Calculated properties

We ran PBEsol on MnAg2Sn (Fm-3m) and found that its lowest zone-center optical phonon frequency (negative if imaginary) is 103.8 cm^-1.
We ran MACE-MPA-0 (machine-learned potential) on orthorhombic Y$_{4}$AgAuZn$_{2}$ (Pmm2) and found that its lowest zone-center optical phonon frequency (negative if imaginary) is 30.88 cm^-1.
We ran MACE-MPA-0 (machine-learned potential) on cubic Pb$_{2}$ErSbO$_{6}$ (Fm-3m) and found that its lowest zone-center optical phonon frequency (negative if imaginary) is -165.8 cm^-1.
When PtLi7 (Fm-3m) is calculated with SevenNet-l3i5 (machine-learned potential), the lowest zone-center optical phonon frequency (negative if imaginary) is -96.09 cm^-1.